{"compound": "IBr", "space_group": "P21/c", "system": "at 4 GPa", "method": "HSE06+D3(BJ)", "lowest optical phonon at the zone centre (negative if imaginary) [cm⁻¹]": 28.56}
{"compound": "tetragonal In₅AlNi₂Ir₄", "space_group": "I4/mmm", "method": "PBEsol", "lowest optical phonon at the zone centre (negative if imaginary) [cm⁻¹]": 66.73}